Simulation summary

## HfZrSe2Te2 (space group Pm)
PBE+D3(BJ) results
average volume per atom: 26.4 Å³/atom

## TlGaSSe (space group P-6m2), As substituting for S, 1 in 8
RPBE results
remark: doubtful
total magnetic moment per cell: 0.323 Bohr magnetons
largest single-site spin moment (m_max): 0.030 Bohr magnetons

## anti-CdI2-type Ag2F, substitutional C impurity at the F site, C doping level: 11.1%
PBE+D3 results
density of states N(E) averaged over approximately EF ± 0.4 eV: 0.239 states/eV per atom

## YPtZn (space group I4mm), (110) surface, 5.0 Å film
MACE-MPA-0 (machine-learned potential) results
surface energy σ: 0.75 J/m^2

## BaMgSi (space group P4/nmm), (100)-oriented surface, 9.2 Å thick layer
DFT-r2SCAN results
mean nearest-neighbour distance: 2.912 Å
vertical distance between the film's topmost and bottommost nuclei: 7.124 Å
closest atom–atom distance: 2.677 Å

## PdAu2, (001) film, about 12 Å thick, with Cu for the outermost Au
r²SCAN+SOC results
density of states N(E) averaged over approximately EF ± 0.2 eV: 0.361 states/eV per atom

## ordered In1.5Al0.5O3 (space group R3)
mBJ results
average electron effective mass: 0.31 mₑ

## In3PAsSb (space group Imm2), substitutional Te impurity at the Sb site, on 1 of 5 sublattice sites
DFT-PBEsol results
lattice parameter a: 4.357 Å
lattice parameter b: 4.366 Å
lattice constant c: 18.66 Å
⟨d⟩ from the doped site to its 4 NNs: 2.882 Å
atomic volume change ΔΩ/Ω0: 0.888 %

## In2S2Se (space group C2)
DFT-PBE results
closest atom–atom distance: 2.571 Å

## ScBi2FeO6 (space group R3)
DFT-r2SCAN results
remark: not the ground state
lattice parameter a: 5.672 Å
lattice constant c: 14.18 Å

## GaP (space group R3m), with +1.6% equibiaxial strain applied parallel to (111)
mBJ results
theoretical max. energy gap near EF: 2.123 eV
theoretical energy separation between the highest filled and lowest empty states: 2.123 eV
observed: unstrained GaP (phase not stated): band gap = 2.25 eV (300 K, thermal band gap)

## RhNiAl2 (space group P4/mmm), (110)-oriented surface, 6.3 Å thick layer
DFT (LDA) results
density of states N(E) averaged over approximately EF ± 0.2 eV: 0.487 states/eV per atom

## CaSeO4 (space group I41/a), H substituting for O, 1 in 16
DFT-PBE results
remark: doubtful: it includes the strain energy of another functional's geometry
ΔE_sub: 2.63 eV

## Si3C (space group R3m), (11-20) surface, 8.2 Å film
DFT-PBEsol results
surface energy σ: 1.04 J/m^2

## Hf2ZrTiS8 (space group C2/m), two-dimensional crystal, 2 ML
PBE+D3(BJ) results
ionisation energy: 6.16 eV

## Hf2ZrCN2 (space group P-3m1), neutral Zr vacancy, 24-atom cell, from the pure elements
LAK results
remark: doubtful: it includes the strain energy of another functional's geometry
defect formation enthalpy ΔHf: 1.93 eV